Ti2ZrMoSi4 (Pm), +3.6% uniaxial strain along [100], other dimensions held by MACE-MPA-0 (machine-learned potential) → energy relative to the unstrained cell 16.14 meV/atom, uniaxial stress, positive in tension 9.037 GPa
C$_2$GePb (P-4m2), -2% uniaxial strain along [110] by r2SCAN meta-GGA → energy relative to the unstrained cell 3.232 meV/atom, uniaxial stress, positive in tension -3.340 GPa
Fe$_2$Mn (C2/m), -2.25% uniaxial strain along [100], other dimensions held by MACE-MPA-0 (machine-learned potential) (remark: doubtful) → energy relative to the unstrained cell 5.054 meV/atom, uniaxial stress, positive in tension -7.069 GPa
MoS$_2$Te$_2$W (P-6m2), -0.5% uniaxial strain along [0001] by PBE+D3(BJ) → energy relative to the unstrained cell 0.151 meV/atom, uniaxial stress, positive in tension -0.364 GPa
BaTiO3 (I4/m), +2% biaxial strain in the (001) plane by PET-OMat-S (machine-learned potential) → energy relative to the unstrained cell 3.368 meV/atom, mean in-plane stress, positive in tension 1.548 GPa
Ga$_3$InP$_3$Sb (Pmm2), +2.4% uniaxial strain along [100] by PET-OMat-S (machine-learned potential) → energy relative to the unstrained cell 2.703 meV/atom, uniaxial stress, positive in tension 1.472 GPa
MnRbTe$_2$ (I-4m2), -1.5% biaxial strain in the (001) plane by PET-OMat-S (machine-learned potential) → energy relative to the unstrained cell 0.751 meV/atom, mean in-plane stress, positive in tension -0.216 GPa
γ-titanium monoaluminide (P4/mmm), -1% uniaxial strain along [100] by EAM (force field) → energy relative to the unstrained cell 0.956 meV/atom, uniaxial stress, positive in tension -1.859 GPa
AlGa$_4$InSb$_6$ (Cm), +3% biaxial strain in the (001) plane, other dimensions held by PET-OMat-S (machine-learned potential) → energy relative to the unstrained cell 16.51 meV/atom, mean in-plane stress, positive in tension 2.618 GPa
CMoNTi (P3m1), +1% uniaxial strain along [0001] by SevenNet-l3i5 (machine-learned potential) → energy relative to the unstrained cell 1.548 meV/atom, uniaxial stress, positive in tension 4.738 GPa
α-quartz silicon dioxide, -4.5% biaxial strain in the (0001) plane, other dimensions held by PBEsol+D3(BJ) → energy relative to the unstrained cell 17.04 meV/atom, mean in-plane stress, positive in tension -5.101 GPa
Ge$_3$Sn (P-3m1), +1.6% biaxial strain in the (0001) plane, other dimensions held by DFT (PBEsol) → energy relative to the unstrained cell 5.751 meV/atom, mean in-plane stress, positive in tension 2.134 GPa
molybdenum(IV) telluride, two-dimensional crystal, +1.5% biaxial strain in its plane by PET-MAD-S 1.6 (machine-learned potential) → energy relative to the unstrained cell 5.039 meV/atom, mean in-plane stress, positive in tension 1.410 N/m
AsCa$_4$KO$_3$ (P-6m2), -3% biaxial strain in the (10-10) plane by MACE-MPA-0 (machine-learned potential) → energy relative to the unstrained cell 7.886 meV/atom, mean in-plane stress, positive in tension -1.857 GPa
MoWO6 (Amm2), -0.8% biaxial strain in the (001) plane by r2SCAN meta-GGA (remark: doubtful: it includes the strain energy of another functional's geometry) → energy relative to the unstrained cell 1.225 meV/atom
anti-Ruddlesden-Popper Ba$_4$OSb$_2$, +3% uniaxial strain along [110], other dimensions held by r2SCAN meta-GGA → energy relative to the unstrained cell 6.511 meV/atom, uniaxial stress, positive in tension 1.972 GPa